Calculated properties

| compound | symmetry | case | method | remark | result |
|---|---|---|---|---|---|
| Sc<sub>2</sub>IrCo | Fm-3m, #225 | - | r²SCAN | - | electronic DOS in a window of about ±0.4 eV centered on the Fermi energy 0.380 states/eV per atom; spin polarization P close to the Fermi level -2.98 %; maximum spin magnetic moment on a single atom 1.283 Bohr magnetons |
| Pt<sub>5</sub>Pb | Cmmm, #65 | - | optB86b-vdW | - | electronic DOS in a window of about ±0.4 eV centered on the Fermi energy 0.864 states/eV per atom |
| Ag<sub>2</sub>Sb<sub>2</sub>TeSe | Pmc2<sub>1</sub>, #26 | 1 + 1 superlattice | GGA-PBEsol | - | electronic DOS in a window of about ±0.4 eV centered on the Fermi energy 0.143 states/eV per atom |
| NbMoAs<sub>2</sub> | Pc, #7 | 2 + 2 superlattice | mBEEF | - | electronic DOS in a window of about ±0.4 eV centered on the Fermi energy 0.502 states/eV per atom |
| BaSrHgSn | P4/mmm, #123 | 1 + 1 superlattice | TPSS | - | electronic DOS in a window of about ±0.4 eV centered on the Fermi energy 0.573 states/eV per atom |
| AgHgAlGaO4 | P-6m2 | 2 + 2 superlattice | rSCAN | - | electronic DOS in a window of about ±0.4 eV centered on the Fermi energy 0.285 states/eV per atom |
| CoAlGe | P4/nmm, #129 | - | GGA-PBEsol | - | electronic DOS in a window of about ±0.4 eV centered on the Fermi energy 0.483 states/eV per atom; spin polarization P close to the Fermi level 10.74 %; maximum spin magnetic moment on a single atom 0.393 Bohr magnetons |
| TiNbCu4Al2 | P4/mmm | 1 + 1 superlattice | SCAN | - | electronic DOS in a window of about ±0.4 eV centered on the Fermi energy 0.465 states/eV per atom; spin polarization P close to the Fermi level 9.06 %; maximum spin magnetic moment on a single atom 0.671 Bohr magnetons |
| Hf4AgHgN2 | P-6m2 | 1 + 1 superlattice | OFR2 | - | electronic DOS in a window of about ±0.4 eV centered on the Fermi energy 0.421 states/eV per atom |
| HfPdRuCu | P4/mmm | 2 + 2 superlattice | r²SCAN | - | electronic DOS in a window of about ±0.4 eV centered on the Fermi energy 0.460 states/eV per atom |
| C49 TiSi<sub>2</sub> | Cmcm, #63 | - | vdW-DF2 | - | electronic DOS in a window of about ±0.4 eV centered on the Fermi energy 0.290 states/eV per atom |
| TaPt<sub>2</sub>Ni | I4/mmm, #139 | - | WC | - | electronic DOS in a window of about ±0.4 eV centered on the Fermi energy 0.493 states/eV per atom |
| MoWRhCo | Pmmm, #47 | 2 + 2 superlattice | HSE | doubtful: differences from other cells or methods may come from unequal k-meshes, smearings or other settings | electronic DOS in a window of about ±0.4 eV centered on the Fermi energy 0.405 states/eV per atom |
| Sr<sub>6</sub>Sn<sub>2</sub>O | P-3m1, #164 | - | GGA-PBEsol | doubtful: the average over energy may be far from the value at the Fermi level itself, and can even change the other way | electronic DOS in a window of about ±0.4 eV centered on the Fermi energy 0.338 states/eV per atom |
| Cu3Ni3C2 | R32 | 1 + 1 superlattice | r2SCAN+rVV10 | doubtful: the average over energy may be far from the value at the Fermi level itself, and can even change the other way | electronic DOS in a window of about ±0.4 eV centered on the Fermi energy 0.346 states/eV per atom |
| Pd<sub>2</sub>NiPtSi<sub>2</sub> | P2<sub>1</sub>/m, #11 | 4 + 4 superlattice | GGA-PBEsol | doubtful: the k-mesh, or the interpolation on it, may be too coarse | electronic DOS in a window of about ±0.4 eV centered on the Fermi energy 0.226 states/eV per atom |